InAlP2 (space group P-4m2) in which Cd replaces 6.25% of the In atoms (6.8×10²⁰ cm⁻³), long-range-ordered alloy, regularly spaced neutral dopants, constrained to the pristine r2SCAN cell, no SO coupling by LAK on r2SCAN geometries (remark: not checked against measurements) -> VBM position above E_F 0.183 eV, E_C − E_F 2.468 eV
AlAs (F-43m) with C on 1.56% of the As sites (3.4×10²⁰ cm⁻³), periodic array of neutral dopants, at the undoped r2SCAN lattice, no spin-orbit coupling by r²SCAN (remark: not checked against measurements) -> distance of E_F below the VB edge (undoped host, equal number of holes, jellium countercharge) 0.090 eV